r²SCAN run on Nb4CN3 [Cmm2] finished: ΔEf = -1.09 eV atom⁻¹
PBEsol run on orthorhombic Ag₂BaP₄ [Fddd] finished: volume per atom = 21.7 Å³ per atom